{"compound": "MnTlBr3", "space_group": "Pnma, no. 62", "method": "r²SCAN+U", "calculated minimum direct band gap [eV]": 3.84}
{"compound": "LiSiON", "space_group": "Iba2, no. 45", "method": "r2SCAN", "mean atomic volume [A^3/atom]": 10.1}